DFT results

PBEsol run on cubic VK2Br6 (111) surface (Fm-3m), 17.6 Å film finished: work function = 5.4 eV
HSE06 run on tetragonal AgZr4Hf (110) surface (P4/mmm), 4.4 Å film finished: work function = 3.9 eV